Simulation summary

r²SCAN + SOC run on Mg2PdO4 (space group Imma), electrons (remark: The undoped crystal's own electrons and holes change the coefficient by 10 μV/K or more up to 10¹⁸ per cm³ at 900 K, and the second set's often at heavier doping and lower temperature too. Those values hang on the gap, and on giving electrons and holes the same relaxation time. r2SCAN usually makes a gap too narrow. HSE06 gives these bands a gap of 2.47 eV) finished: Seebeck coefficient S at T = 300 K and doping concentration 1e+18 cm⁻³ = -579 uV/K, Seebeck coefficient S at T = 300 K and doping concentration 1e+19 cm⁻³ = -382 uV/K, Seebeck coefficient S at T = 300 K and doping concentration 1e+20 cm⁻³ = -198 uV/K, Seebeck coefficient S at T = 300 K and doping concentration 1e+21 cm⁻³ = -68 uV/K